Calculated properties

We ran DFT-HSE06 on CaCuMgSi2 in I-4m2 and found that its bulk modulus is 70 GPa.

We ran DFT-HSE06 on TiNbRu in I4mm and found that its bulk modulus is 216 GPa.

We ran PET-OMAD-S (machine-learned potential) on VTiWSi6 in P2, No. 3 and found that its bulk modulus is 175 GPa.

When AgRu7 in P4/mmm, No. 123 is calculated with DFT-PBEsol, the bulk modulus is 280 GPa.

We ran PET-OMat-S (machine-learned potential) on Cr2SiMoC4 in P3m1, No. 156 and found that its bulk modulus is 175 GPa.

We ran DFT-PBEsol on D022 TaPt3 in I4/mmm and found that its bulk modulus is 295 GPa.

We ran rev-vdW-DF2 on ZrTiAg in I4mm and found that its bulk modulus is 112 GPa.

When K2ThAu2Te4 in C2/m, No. 12 is calculated with DFT-r2SCAN (remark: doubtful: the cell is unstable against strain in DFT), the bulk modulus is 16 GPa.